Calculated properties

Fe2 Si2 Tm1 in I4/mmm / r2SCAN / E_form -0.59 eV/atom
14H-SiC / r2SCAN / D_calc 3.22 g cm⁻³ / E_compound − E_competing phases -300 meV/atom / energy of cohesion 6.44 eV/atom; vs measured: SiC (phase not stated): density 3.22 g/cm³ (whisker), cohesive energy 6.15 eV per atom
In4 Ni1 Rh1 Tm3 in P6̄, (112̄0) facet, spin-restricted / r2SCAN+rVV10 / surface formation energy 1.57 J m-2
TcIn in I4/mmm / r2SCAN+rVV10 / D_calc 9.49 g cm⁻³ / E_compound − E_competing phases -17 meV/atom / energy of cohesion 4.72 eV/atom / total density of states (TDOS) at EF 0.45 per eV per atom
YScO3 in Pnma / HSE06 / calculated minimum vertical gap between the valence and conduction bands 6.34 eV
LiMg3Hg in Cmcm, (001) surface / r2SCAN / surface formation energy 0.77 J m-2
CuHg2AlS4 in I-4 / r2SCAN's bands fitted to HSE06's (with spin-orbit coupling) / Eg used (HSE06+SOC) 1.37 eV
La2 Pt3 Si1 in P2₁/m / linear response in r2SCAN / EPC constant λ calculated with r2SCAN 0.69
Al4CO4 in Cmc21 / r2SCAN+rVV10 / D_calc 2.76 g cm⁻³ / E_compound − E_competing phases 26 meV/atom / energy of cohesion 6.31 eV/atom
Mn2 O6 Y1 in P3̄1m / r2SCAN / D_calc 4.87 g cm⁻³ / E_compound − E_competing phases 59 meV/atom / energy of cohesion 5.48 eV/atom / total density of states (TDOS) at EF 0.64 per eV per atom
Cu5 O10 V2 in P2₁/c / HSE06, on the structure from r2SCAN+U / high-frequency dielectric constant ε∞ 4.59
Bi3 Th4 in I4̄3d / r2SCAN+rVV10 / orientationally averaged coefficient of linear thermal expansion αL at 300 K from fully quasiharmonic r²SCAN calculations 8.4 ×10⁻⁶ K⁻¹ / fraction of the positive contribution to thermal expansion canceled by modes with negative Grüneisen parameters at 300 K (dispersion-corrected r2SCAN) 1 % / classical-limit thermal pressure coefficient (r2SCAN+vdW) 1.78 MPa/K
HfZr3O in C2/m / r2SCAN / magnetic moment per atom 0.00 μB per atom
As3 O12 Sb1 W2 in Pm / strained cells' stresses (r2SCAN) / AMSET input longitudinal modulus 118 GPa
BiScTe3 in R3m / r2SCAN / shear modulus μ 16 GPa / tensile modulus 39 GPa
hexagonal Pd2Ge in P-62m / r2SCAN / electrical resistivity at 300 K 16.6 micro-ohm cm
InZr2S4 in P2/m / r2SCAN+rVV10 / shear modulus μ 20 GPa / tensile modulus 52 GPa
SrMg2As2 in P-3m1 / r2SCAN / D_calc 3.79 g cm⁻³ / E_compound − E_competing phases -125 meV/atom / energy of cohesion 3.35 eV/atom
Ni3InSnSe2 in R-3m / r2SCAN+rVV10 / magnetic moment per atom 0.00 μB per atom
Al3 Cr1 O6 in R3, temperature: 300, mass of: Cr, mass: 27.0 / Boltzmann equation in r2SCAN+U, with Cr's mass set to 27 / mean relative phonon linewidth at 300 K (BTE, r2SCAN+U, one element's mass changed) 0.66 % / fraction of κL due to wave-like tunneling at 300 K from the r2SCAN+U Boltzmann transport equation with one element's atomic mass altered 1.31 % / ratio of four-phonon to total scattering for heat-transporting modes at T = 300 K in an r2SCAN+U BTE calculation with the mass of one atomic species altered 2.7 % / mean free path Λ50 at which the normalised cumulative κ_lat reaches 0.5 (r²SCAN+U BTE, one element's mass modified, T = 300 K) 61.0 nm
Hg1 Mg4 S5 in R3m / r2SCANh / static dielectric constant κ 8.0
Li3ZnAl2 in I41/amd, spin-orbit: if heavy / anisotropic Eliashberg theory in r2SCAN / superconducting transition temperature from anisotropic Eliashberg theory in r2SCAN, including any correction for spin-orbit coupling 0.0 K
O6 Te1 Tl6 in R3̄ / r2SCAN+U / bulk elastic modulus 33 GPa
Cr3 Ga1 N1 in P4̄m2 / r2SCAN / D_calc 6.35 g cm⁻³ / E_compound − E_competing phases 45 meV/atom / energy of cohesion 3.97 eV/atom / total density of states (TDOS) at EF 0.48 per eV per atom